DFT results

silver zinc tin sulfide in I4̄2m, +1% biaxial strain in the (001) plane by WC => ΔE vs. the undeformed cell 0.709 meV atom⁻¹, direction-averaged in-plane stress σip (positive for tension) 0.526 GPa
rock-salt YN in Fm-3m, +1.2% shear strain between [001] and [110] by r2SCAN => ΔE vs. the undeformed cell 0.867 meV atom⁻¹, shear stress component 1.579 GPa